Calculated properties

Calculations on InAlP2 (P-4m2) (+2% [001] uniaxial strain) with DFT (PBEsol) yield a mean transverse strain of -0.678 %.
With PET-OMat-S (machine-learned potential), we obtain for NaLiO8Cl2 (Amm2) (ε_biax = -2.4% in the (100) plane) a volume of 13.2 Å³/atom.